First-principles data

When an O atom (bonded to 2 In and 1 Ga; 2.99 Å from the defect) at interstitial H (charge +1; as a hydroxyl; nearest metals Ga at 2.5 Å, Ga at 2.6 Å, In at 2.7 Å, In at 3.0 Å and In at 3.0 Å) in a-In-Ga-O (cation ratio In:Ga = 1:1) is calculated with HSE06 on r2SCAN geometries (remark: such values missed their lab check; a learned potential made the glass), the oxygen-17 quadrupolar coupling C_Q is 4.69 MHz. We ran LAK on r2SCAN geometries on an O atom (bonded to 1 In and 2 Ga; 2.71 Å from the defect) at an O vacancy holding two H (charge 0; as two H on metals; the missing O was bonded to 1 In and 3 Ga; nearest metals Ga at 2.1 Å, Ga at 2.1 Å, In at 2.3 Å, Ga at 2.8 Å and In at 3.5 Å) in amorphous In-Ga oxide (In:Ga = 1:5) (remark: such values missed their lab check; a learned potential made the glass) and found that its oxygen-17 quadrupolar coupling C_Q is 5.82 MHz. When an O atom (bonded to 1 In, 1 Ga and 2 Zn at 1.93 to 2.22 Å) in amorphous 2:1:2 indium-gallium-zinc oxide (defect-free, quenched sample 2) is calculated with LAK on r2SCAN geometries (remark: such values missed their lab check; a learned potential made the glass), the oxygen-17 quadrupolar coupling C_Q is 3.35 MHz. When an O atom (bonded to 3 In and 1 Zn; 3.12 Å from the defect) at interstitial H (charge -1; as H on metal; nearest metals In at 1.8 Å, In at 2.0 Å, In at 2.9 Å, In at 3.0 Å and Ga at 3.0 Å) in amorphous 4:1:1 indium-gallium-zinc oxide is calculated with HSE06 on r2SCAN geometries (remark: such values missed their lab check; a learned potential made the glass; usually not the lowest form at this charge), the oxygen-17 quadrupolar coupling C_Q is 2.92 MHz. When an O atom (of a hydroxyl; neighbours Ga at 1.93 Å (which has 5 O), Zn at 2.05 Å (5 O); H at 0.988 Å; 0.99 Å from the defect) at interstitial H (charge -1; as a hydroxyl; nearest metals Ga at 2.4 Å, Ga at 2.5 Å, Zn at 2.5 Å, Ga at 2.7 Å and Ga at 2.9 Å) in amorphous Ga-Zn oxide (Ga:Zn = 1:1) is calculated with LAK on r2SCAN geometries (remark: such values missed their lab check; a learned potential made the glass; metals trap two of the electrons, and in HSE06 such forms are almost never as stable as charge +1; includes a lasting rearrangement of the glass), the oxygen-17 quadrupolar coupling C_Q is -5.15 MHz and the EFG asymmetry parameter η is 0.44. When an O atom (bonded to 2 In and 1 Ga at 1.85 to 2.17 Å) in amorphous phase of InGaZnO4 (3 K/ps quench) (defect-free, quenched sample 2) is calculated with r²SCAN (remark: such values missed their lab check; a learned potential made the glass), the oxygen-17 quadrupolar coupling C_Q is 4.17 MHz and the EFG asymmetry parameter η is 0.34. We ran LAK on r2SCAN geometries on an O atom (bonded to 2 In and 2 Zn at 1.90 to 2.29 Å) in amorphous 3:1:2 indium-gallium-zinc oxide (defect-free, quenched sample 1) (remark: such values missed their lab check; a learned potential made the glass) and found that its oxygen-17 quadrupolar coupling C_Q is -2.49 MHz. We ran LAK on r2SCAN geometries on an O atom (bonded to 3 Zn; 2.68 Å from the defect) at an O vacancy (charge +2; the missing O was bonded to 1 Ga and 2 Zn; nearest metals Zn at 2.3 Å, Zn at 2.6 Å, Zn at 2.7 Å, Zn at 2.7 Å and Ga at 3.1 Å) in amorphous Ga-Zn oxide (Ga:Zn = 1:5) (remark: such values missed their lab check; a learned potential made the glass; includes a lasting rearrangement of the glass) and found that its oxygen-17 quadrupolar coupling C_Q is 3.78 MHz.